{"formula": "wurtzite gallium mononitride", "sg": "No. 186", "case": "Os_Ga, charge +2, spin 1/2, about Cs symmetry, nucleus: Ga with 4 N at 1.92 to 2.01 Å, 3.19 Å from the atom with the most spin", "xc": "HSE06", "⁶⁹Ga quadrupolar coupling constant CQ [MHz]": 22.0, "electric field gradient asymmetry parameter": 0.40, "Voronoi atomic spin population ρ [electrons]": -0.001, "site-projected net spin of p character (PAW sphere) [electrons]": -0.001}
{"formula": "monoclinic gallium sesquioxide", "case": "Fe_Ga–Zn_Ga pair, charge +1, spin 3/2, on the Ga site with 4 O at a mean 1.84 Å and the Ga site with 6 O at a mean 2.00 Å, about C1 symmetry, nucleus: Ga with 6 O at 1.91 to 2.11 Å, 3.09 Å from the atom with the most spin", "xc": "HSE06", "remark": "the ground state is unsure", "⁶⁹Ga quadrupolar coupling constant CQ [MHz]": 20.0, "electric field gradient asymmetry parameter": 0.78, "Voronoi atomic spin population ρ [electrons]": 0.003, "integrated s spin density inside the atomic PAW sphere [electrons]": 0.002, "site-projected net spin of p character (PAW sphere) [electrons]": 0.002}